compound, symmetry, system, method, remark, result
Cd2HgZnS4, P3m1, -1% uniaxial strain along [11-20], DFT-PBEsol, -, E(ε) − E(0) 0.452 meV atom⁻¹; uniaxial normal stress (compression negative) -0.524 GPa
Bi2RuAlO6, I4/m, -, DFT-PBE, -, ΔEf -1.38 eV per atom
SiGe, Cm, at 1 GPa, MACE-MPA-0 (machine-learned potential), -, lowest ω_opt(Γ) (< 0 if imaginary) 99.62 cm⁻¹
Sb2MnFeO6, "R3, #146", -, DFT-PBE, -, "near-Fermi-level density of states (DOS, window half-width ≈ 0.2 eV) 0.317 states/eV per atom; spin polarisation near the Fermi level -100 %; maximum spin magnetic moment on a single atom 3.855 μ_B"
TaWS2Se2, -, "sheet, +1.5% biaxial strain in its plane", PW91, -, "near-Fermi-level density of states (DOS, window half-width ≈ 0.2 eV) 0.431 states/eV per atom"
GaIn2Sb2As, "Imm2, #44", -, PET-MAD-S 1.6 (machine-learned potential), -, volume 30.6 Å³/atom
AlInSe3, "R-3c, #167", at 8 GPa, DFT-PBE, -, volume 21.1 Å³/atom
InGa2Sb3, P63mc, -, DFT (LDA), -, bulk modulus B0 51 GPa
γ-ZrH, P42/mmc, at 6 GPa, DFT (r2SCAN), -, "near-Fermi-level density of states (DOS, window half-width ≈ 0.2 eV) 0.453 states/eV per atom; mean magnitude of the group velocity on the Fermi surface 4.115 10⁵ m/s"
TiZrBa2O6, "P4mm, #99", -1% uniaxial strain along [100], DFT (LDA), without LO-TO splitting, highest optical phonon frequency at Γ 788 cm⁻¹
InBNAs, Cm, -, PBE+D3(BJ), -, "near-Fermi-level density of states (DOS, window half-width ≈ 0.2 eV) 0.390 states/eV per atom; mean magnitude of the group velocity on the Fermi surface 4.885 10⁵ m/s"
NiMnCoFe, "P4mm, #99", -, DFT-PBE, -, volume 11.9 Å³/atom
NaMnF4, P21/c, +3% biaxial strain in the (001) plane, DFT-PBE, -, total magnetic moment per atom 0.67 μ_B/atom
ordered AlAs0.5P0.5, "F-43m, #216", -, LAK, -, electron effective mass 0.34 m₀
Mo4WTaP6, "Pmm2, #25", -, DFT-PBEsol, -, volume 14.4 Å³/atom
CsPbIF2, P4/mmm, -, DFT (r2SCAN), -, mass density 5.150 g/cm³; mean nearest-neighbor separation 2.863 Å; lattice parameter along the a axis 5.025 Å; lattice parameter c 6.448 Å; mean distance between the fluorine site and the 2 closest atoms 2.513 Å